First-principles data

We ran PBEsol on rock-salt LuS (-0.75% (001) biaxial strain) and found that its density of states within about 0.2 eV of the Fermi level is 0.398 states/eV per atom, its mean Fermi velocity is 9.661 10⁵ m/s, its Drude plasma energy (mean over directions) is 7.517 eV, its Drude plasma energy (in the basal plane) is 7.541 eV, its Drude plasma energy (along c) is 7.468 eV and its resistivity times mean free path, ρλ (mean over directions) is 9.036 10⁻¹⁶ Ω m². When PdVSi (space group No. 129) (cell parameters taken from TiPdSi) is calculated with PBEsol, the mean distance to the nearest neighbour is 2.556 Å and the mean distance from the V site to its 9 nearest neighbours is 2.664 Å. We ran PBEsol on Al3PN2 (space group No. 36) and found that its volume is 13.0 Å³ per atom. We ran SCAN on MgZnO2 (space group P-4m2) (+1% biaxial strain in the (100) plane) and found that its mean electron mass is 0.29 electron masses.